CaTaNO2 (I4/mcm), neutral N vacancy, 40-atom cell, from the pure elements; DFT-PBEsol; defect formation energy: 3.08 eV
Ga2Te3 (Cm), neutral Ga vacancy, 35-atom cell, Te-rich; MACE-MPA-0 (machine-learned potential); defect formation energy: 0.67 eV
Cs2Rb2OBr2 (I4/mmm), neutral Li interstitial, 35-atom cell, from the pure elements; DFT-PBEsol; defect formation energy: 0.56 eV
IrPt3Sb8 (R-3), neutral He interstitial, 24-atom cell, from the pure elements; PET-OMAD-S (machine-learned potential); defect formation energy: 1.95 eV